Simulation summary

Task: estimate the r2SCAN with spin–orbit coupling result for electrons in AuTe2I (Pmma) (remark: The undoped crystal's own electrons and holes change the coefficient by 10 μV/K or more up to 10²⁰ per cm³ at 300 K, up to 10²¹ at 600 K and up to 10²¹ at 900 K, and the second set's often at heavier doping and lower temperature too. Those values, of which some even have their sign reversed, hang on the overlap, and on giving electrons and holes the same relaxation time. r2SCAN can close a real gap. HSE06 gives these bands no gap).
Answer: S (900 K, doping 1e+20 cm⁻³) -1 μV K⁻¹

Task: estimate the HSE06 with spin–orbit coupling result for hole transport in Sn2Sb2Te5 (#164).
Answer: S (900 K, doping 1e+21 cm⁻³) 89 μV K⁻¹

Q: What does HSE06 with spin–orbit coupling give for electrons in LaTe3 (Cmcm)?
A: The S (900 K, doping 1e+18 cm⁻³) is -1 μV K⁻¹ and the S (900 K, doping 1e+19 cm⁻³) is -1 μV K⁻¹.

Q: What does hybrid DFT (HSE06) give for hole transport in delafossite SmCuO2?
A: The S (900 K, doping 1e+18 cm⁻³) is 854 μV K⁻¹, the S (900 K, doping 1e+19 cm⁻³) is 656 μV K⁻¹, the S (900 K, doping 1e+20 cm⁻³) is 458 μV K⁻¹ and the S (900 K, doping 1e+21 cm⁻³) is 258 μV K⁻¹.

Q: What does HSE06 with spin–orbit coupling give for holes in Mg2Zn3SeS4 (I-4m2)?
A: The S (900 K, doping 1e+18 cm⁻³) is 782 μV K⁻¹, the S (900 K, doping 1e+19 cm⁻³) is 583 μV K⁻¹, the S (900 K, doping 1e+20 cm⁻³) is 385 μV K⁻¹ and the S (900 K, doping 1e+21 cm⁻³) is 188 μV K⁻¹.

Q: What does hybrid DFT (HSE06) give for electrons in the conduction band of chekhovichite (Bi2Te2O5(TeO3)2)?
A: The S (900 K, doping 1e+18 cm⁻³) is -717 μV K⁻¹, the S (900 K, doping 1e+19 cm⁻³) is -519 μV K⁻¹, the S (900 K, doping 1e+20 cm⁻³) is -322 μV K⁻¹ and the S (900 K, doping 1e+21 cm⁻³) is -134 μV K⁻¹.

Q: What does HSE06 with spin–orbit coupling give for holes in NaC3H2O3N3·H2O (P-1) (remark: The holes are so heavy that they may hop rather than move in bands, which the calculation assumes)?
A: The S (900 K, doping 1e+18 cm⁻³) is 821 μV K⁻¹, the S (900 K, doping 1e+19 cm⁻³) is 623 μV K⁻¹, the S (900 K, doping 1e+20 cm⁻³) is 424 μV K⁻¹ and the S (900 K, doping 1e+21 cm⁻³) is 223 μV K⁻¹.

Q: What does HSE06 with spin–orbit coupling give for hole transport in CaYCuS3 (#63)?
A: The S (900 K, doping 1e+18 cm⁻³) is 713 μV K⁻¹, the S (900 K, doping 1e+19 cm⁻³) is 516 μV K⁻¹, the S (900 K, doping 1e+20 cm⁻³) is 322 μV K⁻¹ and the S (900 K, doping 1e+21 cm⁻³) is 152 μV K⁻¹.